Simulation summary

DD-PBE0 predicts that one Cl atom replacing one O atom in a-InGaZnO4 cooled at a rate of 270 K ps⁻¹ (O site with Ga–O = 1.82 Å and In–O = 2.14, 2.32 Å before defect formation) (remark: a learned potential made the glass; not checked against measurements; one site in one model; one of its charges may have a lower form; includes a lasting rearrangement of the glass) has a transition level below conduction band (+1/-1) of -0.13 eV.
HISS gives N_O in amorphous In-Ga-Zn-O (In:Ga:Zn = 2:2:1) (at an O position whose bonds measured 1.86 and 1.92 Å to Ga and 2.17 Å to In before the defect was introduced) (remark: a learned potential made the glass; not checked against measurements, and a related check on crystals missed; a single hole may be bound too weakly; one site in one model) a transition level below conduction band (+1/0) of 1.62 eV and a transition level above valence band (+1/0) of 1.81 eV.
DD-PBE0 gives interstitial H in amorphous In-Sn oxide (In:Sn = 5:1) (155-atom sample no. 1) (remark: a learned potential made the glass; not checked against measurements) a transition level below conduction band (+1/-1, between each charge's most stable site, counting only the hydride at -1) of -1.24 eV and a transition level below conduction band (+1/-1, between each charge's most stable site) of -0.93 eV.
HSE06 (relaxed in HSE06) predicts that N_O in amorphous Ga-Zn oxide (Ga:Zn = 1:2) (O site with Ga–O = 1.77 Å and Zn–O = 1.90, 1.96 Å before defect formation) (remark: a learned potential made the glass; not checked against measurements, and a related check on crystals missed; one site in one model) has a transition level below conduction band (+1/0) of 0.91 eV, a transition level below conduction band (0/-1) of 0.80 eV, a transition level above valence band (+1/-1) of 1.94 eV, a transition level above valence band (+1/0) of 1.88 eV and a transition level above valence band (0/-1) of 1.99 eV.